Within r2SCAN, the HfRh/Ge(111) interface is found to have an interface energy of 0.27 J/m².

Within r2SCAN, Ta3B4 on GaN(10-10) is found to have an interface energy of 2.00 J/m².

Within r2SCAN+rVV10, Nb(110) on TiSi(001) (FeB structure) is found to have a spacing of 1.83 Å.

Within r2SCAN, the CuAl$_{2}$/AlGaN$_{2}$(000$\bar{1}$) interface is found to have an interface energy of 0.63 J/m².